Formula & Space group & System & Theory & Result \\
\hline
Fe5Pb & P-3m1 & on the lattice of Fe5Ge & BEEF-vdW & DOS near E_F (about ±0.2 eV) 0.739 states/eV per atom; near-E_F spin polarization -22.72 %; largest single-site spin moment (m_max) 2.421 μ_B \\
RuRhCo₆ & Pmm2, #25 & biaxially strained by -1% in the (001) plane & PET-OMat-S (machine-learned potential) & atomic volume 11.6 Å3/atom \\
Cu3PTe4 & I-42m & - & SOGGA & theoretical bandgap 0.00 eV \\
TaTiCo₆ & Pmm2, #25 & biaxially strained by -1% in the (001) plane & PBEsol & net magnetization 0.56 μB/atom \\